First-principles data

* VMnP$_2$ (Pmc2$_1$, no. 26): r2SCAN meta-GGA calculated band gap 0.0 eV
* PbMnO$_3$ (P2/c, no. 13): HSE06 hybrid DFT calculated band gap 0.0 eV
* FeMoN2 (P63/mmc): HSE06 hybrid DFT calculated band gap 0.9 eV
* AgAsF$_6$ (P$\bar{3}$1c, no. 163): HSE06 hybrid DFT calculated band gap 4.5 eV